Task: estimate the PBE+D3(BJ) result for a neutral H interstitial in CuPt-ordered Ga2AsSb (R3m) (28-atom cell, from the pure elements) (remark: doubtful: it includes the strain energy of another functional's geometry).
Answer: E_f 1.15 eV

Task: estimate the GGA-PBEsol result for the (11-20) face of silver indium sulfide (AgInS2) (P3m1, no. 156) (4.1 Å film).
Answer: ionisation energy 5.89 eV

Q: What does GGA-PBE give for a neutral Ga vacancy defect (VGa) in a sheet of ordered In0.5Ga0.5Se (32-atom cell)?
A: The net spin magnetization integrated over the cell is 0.966 μB and the max. atomic spin moment m_s is 0.028 μB.

Task: estimate the GGA-PBEsol result for a (010)-cut slab of HfSnO4 (about 10 Å thick ({110} on the underlying tetragonal axes)).
Answer: EA 5.65 eV

Q: What does GGA-PBEsol give for the (110) surface of NbNiSi (F-43m) (7.9 Å film)?
A: The γ_surf is 2.04 J/m2.

Task: estimate the PBE+D3(BJ) result for Al2InGa2P3As2 (Cm, no. 8) (remark: doubtful: it includes the strain energy of another functional's geometry).
Answer: formation energy per atom -0.36 eV atom⁻¹

Task: estimate the HSE06@PBE result for a neutral H vacancy defect (VH) in a sheet of Si3H (32-atom cell).
Answer: EA 3.99 eV

Task: estimate the GGA-PBEsol result for a (001)-cut slab of iron (Fe) (about 13 Å thick, with Ta for the outermost Fe).
Answer: vacuum work function 4.94 eV

Task: estimate the rSCAN result for a tetragonal germania(100) slab (11.1 Å film).
Answer: calculated band-gap energy 2.69 eV
Experimentally, bulk GeO2 (rutile, P42/mnm) has a band gap of 4.68 eV.

Task: estimate the PW91 result for potassium (K) (Fm-3m, no. 225).
Answer: N(E) within ~0.4 eV of E_F 0.808 states/eV per atom

Task: estimate the SevenNet-l3i5 (machine-learned potential) result for ordered Hf0.8Ti0.2C (R-3m, no. 166).
Answer: formation energy per atom -0.96 eV atom⁻¹

Q: What does GGA-PBE give for the (001) surface of wulfenite (PbMoO4) (I41/a) (15.4 Å film)?
A: The γ_surf is 0.22 J/m2.